Si-doped t-ZrO$_{2}$ (P42/nmc, 6.25% Si on cation sites), ε$_{xx}$ = ε$_{yy}$ = +1% referred to the polar phase's (111) plane, this phase's own lowest-energy orientation, one SQS realization, Zr$_{30}$Si$_{2}$O$_{64}$ by r2SCAN+rVV10 (remark: the tetragonal cell is distorted, and is tetragonal only on average) → ECN of Si 4.0, average length of bonds to Si 1.672 Å, ECN of Zr 6.4, average length of bonds to Zr 2.136 Å, ECN of O 2.9, average length of bonds to O 2.075 Å